Computed values

Within r²SCAN, SrInVF6 (P312) (on the lattice of CaInVF6) is found to have a highest spin moment of any atom of 1.850 μ_B.
Within HSE06, CeRuBiO (#129) is found to have a calculated band-gap energy of 0.00 eV.
TaNiB2 (Pnma) was studied in GGA-PBE, where its calculated k-mesh bandgap (can be wider than the actual bandgap, values under 0.1 eV given as 0) equals 0.00 eV.
NaBaTiBiO6 (F-43m) (+0.5% biaxial strain in the (001) plane) was studied in r²SCAN (remark: doubtful), where its electron effective mass equals 0.34 mₑ.